A freestanding sheet of GeSb2Se2Te2 (+2.25% uniaxial strain along the shortest lattice vector, other dimensions fixed) was studied in HSE (remark: doubtful: the step to a band edge, which was taken from another method's bands, may not hold here), where its ionization potential equals 6.0 eV. Within HSEsol, a sheet of HfSSe (+2.25% biaxial strain in its plane) (remark: doubtful) is found to have an ionization potential of 6.3 eV.